{"compound": "SnSi₃CGe₃", "space_group": "Pmm2", "system": "biaxially strained by -3.6% in the (001) plane", "method": "LDA (VWN)", "N(E) within ~0.2 eV of EF [states/eV per atom]": 0.165}
{"compound": "SnV₃Ge₄", "space_group": "P-43m", "method": "r2SCAN", "N(E) within ~0.2 eV of EF [states/eV per atom]": 0.794, "spin polarization near EF [%]": 98.29, "max. atomic spin moment ms [μ_B]": 1.208}
{"compound": "BiSe", "space_group": "F-43m", "method": "PBE+D4", "N(E) within ~0.2 eV of EF [states/eV per atom]": 0.694, "average vF [10⁵ m/s]": 6.555}
{"compound": "ordered Zr₂In₀.₅Al₀.₅N", "space_group": "P-6m2", "system": "biaxially strained by +2% in the (0001) plane", "method": "PBE", "N(E) within ~0.2 eV of EF [states/eV per atom]": 0.381}